Pd5CdSe (P4/mmm, No. 123) / LDA / DOS within ~0.2 eV of EF 0.300 states/eV per atom
Pd2AuZn3 (P4/mmm), +1.5% biaxial strain in the (001) plane, other dimensions held / LDA (VWN) / DOS within ~0.2 eV of EF 0.325 states/eV per atom
SrLaAg2Si2 (P-3m1) / GGA-PBEsol / DOS within ~0.2 eV of EF 0.556 states/eV per atom / shear modulus (VRH average) 32.00 GPa / Hill Young's modulus EH 82.84 GPa / single-crystal elastic constant C11 129.5 GPa / single-crystal elastic constant C12 61.21 GPa / single-crystal elastic constant C13 46.90 GPa
Ga3SeP2 (Immm, No. 71) / HSE / DOS within ~0.2 eV of EF 0.148 states/eV per atom
AgIn3 (P4/mmm, No. 123) / HSEsol+SOC (remark: doubtful) / DOS within ~0.2 eV of EF 0.309 states/eV per atom
RuW2C2N (Amm2) / r²SCAN / DOS within ~0.2 eV of EF 0.292 states/eV per atom / direction-averaged Drude plasma frequency 3.322 eV / directionally averaged resistivity–mean free path product 19.01 10⁻¹⁶ Ω m²
Y2Rh (Fm-3m) / GGA-PBEsol / DOS within ~0.2 eV of EF 0.971 states/eV per atom / average band velocity magnitude at EF 4.231 10⁵ m/s
Ti2YS (R3m, No. 160) / HSE / DOS within ~0.2 eV of EF 0.829 states/eV per atom / average band velocity magnitude at EF 2.413 10⁵ m/s
InAl (P21/m), on the lattice of InSn / LDA / DOS within ~0.2 eV of EF 0.478 states/eV per atom / average band velocity magnitude at EF 10.38 10⁵ m/s
Ge2Sn (I41/amd, No. 141) / WC / DOS within ~0.2 eV of EF 0.083 states/eV per atom
ScTiCu4In2 (P4/mmm, No. 123) / SCAN / DOS within ~0.2 eV of EF 0.282 states/eV per atom
Pt2CuAs (Fm-3m, No. 225) / GGA-PBEsol / DOS within ~0.2 eV of EF 0.652 states/eV per atom / average band velocity magnitude at EF 4.986 10⁵ m/s / direction-averaged Drude plasma frequency 6.319 eV / directionally averaged resistivity–mean free path product 7.805 10⁻¹⁶ Ω m²
SiSn (Pmna, No. 53) / HSE / DOS within ~0.2 eV of EF 0.061 states/eV per atom
lead dioxide (PbO2) (I41/amd, No. 141) / GGA-PBEsol / DOS within ~0.2 eV of EF 0.517 states/eV per atom / relative energy vs. the Pnnm polymorph 63.35 meV atom⁻¹
BaPt2As (I-42d, No. 122) / GGA-PBEsol (remark: doubtful) / DOS within ~0.2 eV of EF 0.326 states/eV per atom
Sc4AuAg3 (P4/mmm, No. 123) / r²SCAN+SOC / DOS within ~0.2 eV of EF 0.688 states/eV per atom
Nb3Cu (Pm-3n, No. 223) / mBEEF / DOS within ~0.2 eV of EF 1.308 states/eV per atom
FeCo3 (R-3m) / GGA-PBEsol / DOS within ~0.2 eV of EF 1.122 states/eV per atom / average band velocity magnitude at EF 2.914 10⁵ m/s / degree of spin polarisation around EF -47.03 % / maximum site-projected spin moment 2.211 μ_B
In4GaP4Bi (Imm2, No. 44) / optB86b-vdW / DOS within ~0.2 eV of EF 0.086 states/eV per atom
ZrGaAl2 (I4/mmm, No. 139), P = 20 GPa / SCAN / DOS within ~0.2 eV of EF 0.281 states/eV per atom / average band velocity magnitude at EF 7.084 10⁵ m/s
MoRuIrO6 (P3m1), +1% biaxial strain in the (0001) plane / revTPSS / DOS within ~0.2 eV of EF 0.253 states/eV per atom / degree of spin polarisation around EF 0.38 % / maximum site-projected spin moment 1.650 μ_B
WPd4 (I4/m, No. 87) / r²SCAN / DOS within ~0.2 eV of EF 0.701 states/eV per atom / direction-averaged Drude plasma frequency 3.928 eV / in-plane Drude plasma frequency 3.713 eV / unscreened plasma frequency along c 4.324 eV / directionally averaged resistivity–mean free path product 11.82 10⁻¹⁶ Ω m² / basal-plane ρλ 12.70 10⁻¹⁶ Ω m²
Ti4GaO2S (P-6m2, No. 187) / HSE / DOS within ~0.2 eV of EF 0.411 states/eV per atom
Y4CuZn2Al (R-3m, No. 166) / r²SCAN / DOS within ~0.2 eV of EF 0.722 states/eV per atom